DFT results

| crystal | case | functional | average N–Si bond length (3 bonds of the defect N, 64-site supercell, single k-point) [angstrom] | average S–Si bond length (3 bonds of the defect S, 64-site supercell, single k-point) [angstrom] |
|---|---|---|---|---|
| Si (silicon) | N–S defect pair (N_Si–S_Si), C3v-symmetric defect, net charge +1 | PBEsol at r²SCAN's lattice | 1.839 | 2.313 |